Simulation summary

With r2SCAN, we obtain for Sc11Hg4B20 (P-3m1, No. 164) a net magnetic moment of 0.0 μB per atom.
Calculations on La2GaO2Cl (P4/nmm, No. 129) with r²SCAN+rVV10 yield a net magnetic moment of 0.0 μB per atom.